When the dissociative attachment of a free electron to HfF₂ (gas phase, products HfF⁻ and F) is calculated with CCSD(T)//ωB97X-D3(BJ) (remark: not checked against measurements; the spin-orbit correction may lower a closed shell slightly too much), the minimum energy thermochemically required for the reaction at 0 K is 6.69 eV.
When the gas-phase dissociative ionization e⁻ + Bi(NMe2) → Bi + NMe2⁺ + 2 e⁻ is calculated with r²SCAN-D4//ωB97X-D3(BJ) (remark: not checked against measurements; a ground state's spin is unsure; the ion is taken intact, though it has a lower isomer), the minimum energy thermochemically required for the reaction at 0 K is 10.05 eV.
We ran ωB97M-V//ωB97X-D3(BJ) on the gas-phase ion-pair formation e⁻ + SnMe3(NSi2H6) → SnMe3⁺ + NSi2H6⁻ + e⁻ (remark: not checked against measurements) and found that its minimum energy thermochemically required for the reaction at 0 K is 7.10 eV.
We ran ωB97M-V//ωB97X-D3(BJ) on the gas-phase dissociative ionization e⁻ + BH3(SMe2) → BH3⁺ + Me2S + 2 e⁻ (remark: not checked against measurements) and found that its minimum energy thermochemically required for the reaction at 0 K is 12.92 eV.
We ran r²SCAN-D4//ωB97X-D3(BJ) on the gas-phase dissociative ionization e⁻ + HfCl4(SMe2) → HfCl4⁺ + Me2S + 2 e⁻ (remark: not checked against measurements) and found that its minimum energy thermochemically required for the reaction at 0 K is 11.96 eV.
When electron-impact cracking of ZrBr₄ gas to ZrBr₃⁺ + Br + 2e⁻ is calculated with CCSD(T)//ωB97X-D3(BJ) (remark: not checked against measurements), the minimum energy thermochemically required for the reaction at 0 K is 11.89 eV.
We ran r²SCAN-D4//ωB97X-D3(BJ) on the dissociative attachment of a free electron to TaHCl₃ (gas phase, products TaHCl₂⁻ and Cl) (remark: not checked against measurements; a ground state's spin is unsure) and found that its minimum energy thermochemically required for the reaction at 0 K is 3.58 eV.
When the gas-phase ion-pair formation e⁻ + InMe2(Me-amd) → InMe(Me-amd)⁺ + CH3⁻ + e⁻ (Me-amd: N,N'-dimethylacetamidinato) is calculated with PBE0-D3(BJ)//ωB97X-D3(BJ) (remark: not checked against measurements), the minimum energy thermochemically required for the reaction at 0 K is 8.15 eV.
When the breakup of a free Hf(SH) molecule into atomic hafnium and SH⁻ on electron capture is calculated with CCSD(T)//ωB97X-D3(BJ) (remark: not checked against measurements; an atom's spin-orbit lowering may be too small; the neutral has a lower form), the minimum energy thermochemically required for the reaction at 0 K is 1.56 eV.
When the gas-phase dissociative electron attachment e⁻ + GaCl(OH)2 → Ga(OH)2 + Cl⁻ is calculated with B2GP-PLYP-D3(BJ)//ωB97X-D3(BJ) (remark: not checked against measurements), the minimum energy thermochemically required for the reaction at 0 K is 0.74 eV.
We ran PBE0-D3(BJ)//ωB97X-D3(BJ) on the gas-phase dissociative electron attachment e⁻ + C6F14 → n-C3F7⁻ + n-C3F7 (parent molecule: perfluorohexane) (remark: not checked against measurements) and found that its minimum energy thermochemically required for the reaction at 0 K is 1.55 eV.
We ran CCSD(T)//ωB97X-D3(BJ) on the gas-phase ion-pair dissociation e⁻ + GaF(OH)₂ → Ga(OH)₂⁺ + F⁻ + e⁻ (remark: not checked against measurements) and found that its minimum energy thermochemically required for the reaction at 0 K is 9.87 eV.
We ran CCSD(T)//ωB97X-D3(BJ) on the gas-phase ion-pair dissociation e⁻ + GeBr₃ → GeBr₂⁺ + Br⁻ + e⁻ (remark: not checked against measurements) and found that its minimum energy thermochemically required for the reaction at 0 K is 7.82 eV.
We ran PBE0-D3(BJ)//ωB97X-D3(BJ) on the gas-phase dissociative electron attachment e⁻ + SiF4(NMe3) → SiF3(NMe3)⁻ (as loosely held pieces) + F (remark: not checked against measurements) and found that its minimum energy thermochemically required for the reaction at 0 K is 4.71 eV.
When the gas-phase dissociative electron attachment e⁻ + SiCl2(NHMe2) → SiCl(NHMe2)⁻ (as loosely held pieces) + Cl is calculated with r²SCAN-D4//ωB97X-D3(BJ) (remark: not checked against measurements), the minimum energy thermochemically required for the reaction at 0 K is 3.91 eV.
We ran CCSD(T)//ωB97X-D3(BJ) on the gas-phase dissociative ionization e⁻ + GeCl2I2 → GeCl2I + I⁺ + 2 e⁻ (remark: not checked against measurements) and found that its minimum energy thermochemically required for the reaction at 0 K is 12.68 eV.
We ran ωB97M-V//ωB97X-D3(BJ) on the gas-phase dissociative ionization e⁻ + BHEt2 → BHEt⁺ + C2H5 + 2 e⁻ (remark: not checked against measurements) and found that its minimum energy thermochemically required for the reaction at 0 K is 11.07 eV.
We ran B2GP-PLYP-D3(BJ)//ωB97X-D3(BJ) on the gas-phase ion-pair formation e⁻ + BEtCl2 → BCl2⁻ + C2H5⁺ + e⁻ (remark: not checked against measurements) and found that its minimum energy thermochemically required for the reaction at 0 K is 11.17 eV.
When the gas-phase dissociative ionization e⁻ + InF2(NH2) → InF2⁺ + NH2 + 2 e⁻ is calculated with PBE0-D3(BJ)//ωB97X-D3(BJ) (remark: not checked against measurements), the minimum energy thermochemically required for the reaction at 0 K is 11.79 eV.
We ran r²SCAN-D4//ωB97X-D3(BJ) on dissociative electron ionisation of an isolated OsO₂F molecule giving neutral OsO₂, F⁺ and 2 outgoing electrons (remark: not checked against measurements) and found that its minimum energy thermochemically required for the reaction at 0 K is 22.69 eV.
When the gas-phase dissociative ionization e⁻ + GeH2Et2 → GeH2Et + C2H5⁺ + 2 e⁻ is calculated with ωB97M-V//ωB97X-D3(BJ) (remark: not checked against measurements), the minimum energy thermochemically required for the reaction at 0 K is 11.16 eV.
We ran PBE0-D3(BJ)//ωB97X-D3(BJ) on the gas-phase dissociative ionization e⁻ + NiPr → iPr⁺ + N + 2 e⁻ (parent molecule: isopropylnitrene) (remark: not checked against measurements) and found that its minimum energy thermochemically required for the reaction at 0 K is 10.55 eV.
When the gas-phase ion-pair formation e⁻ + Zr(OEt)2 → Zr(OEt)⁺ + OEt⁻ + e⁻ is calculated with ωB97M-V//ωB97X-D3(BJ) (remark: not checked against measurements; a ground state's spin is unsure; spin-contaminated), the minimum energy thermochemically required for the reaction at 0 K is 9.23 eV.
We ran PBE0-D3(BJ)//ωB97X-D3(BJ) on the gas-phase ion-pair dissociation e⁻ + FeOF₂ → FeOF⁺ + F⁻ + e⁻ (remark: not checked against measurements; a ground state's spin is unsure) and found that its minimum energy thermochemically required for the reaction at 0 K is 10.95 eV.
We ran CCSD(T)//ωB97X-D3(BJ) on the gas-phase dissociative electron attachment e⁻ + W(NH2) → W⁻ + NH2 (remark: not checked against measurements; a ground state's spin is unsure) and found that its minimum energy thermochemically required for the reaction at 0 K is 2.71 eV.
When the gas-phase dissociative ionization e⁻ + CrO2 → CrO⁺ + O + 2 e⁻ is calculated with CCSD(T)//ωB97X-D3(BJ) (remark: not checked against measurements; a large triples correction; spin-contaminated), the minimum energy thermochemically required for the reaction at 0 K is 13.70 eV.
We ran B2GP-PLYP-D3(BJ)//ωB97X-D3(BJ) on the gas-phase dissociative ionization e⁻ + BH(NMe2)2 → BH(NMe2) + NMe2⁺ + 2 e⁻ (remark: not checked against measurements; a ground state's spin is unsure; the ion is taken intact, though it has a lower isomer) and found that its minimum energy thermochemically required for the reaction at 0 K is 13.56 eV.
We ran ωB97M-V//ωB97X-D3(BJ) on the gas-phase dissociative ionization e⁻ + Mg(OH)(OEt) → Mg(OEt)⁺ + OH + 2 e⁻ (remark: not checked against measurements) and found that its minimum energy thermochemically required for the reaction at 0 K is 11.87 eV.
When the dissociative attachment of a free electron to SnBr₄ (gas phase, products SnBr₃⁻ and Br) is calculated with ωB97M-V//ωB97X-D3(BJ) (remark: not checked against measurements), the minimum energy thermochemically required for the reaction at 0 K is -1.13 eV.
When the gas-phase dissociative ionization e⁻ + HtBu-amd → tBu-amd⁺ (rearranged) + H + 2 e⁻ (parent molecule: N,N'-di-tert-butylacetamidine) is calculated with PBE0-D3(BJ)//ωB97X-D3(BJ), the minimum energy thermochemically required for the reaction at 0 K is 9.25 eV.
When dissociative electron ionisation of an isolated GeCl₃(NCO) molecule giving neutral GeCl₂(NCO), Cl⁺ and 2 outgoing electrons is calculated with B2GP-PLYP-D3(BJ)//ωB97X-D3(BJ) (remark: not checked against measurements), the minimum energy thermochemically required for the reaction at 0 K is 16.72 eV.
When the gas-phase dissociative electron attachment e⁻ + HfCp(OMe)2 → Hf(OMe)2⁻ + Cp is calculated with ωB97M-V//ωB97X-D3(BJ) (remark: not checked against measurements), the minimum energy thermochemically required for the reaction at 0 K is 3.98 eV.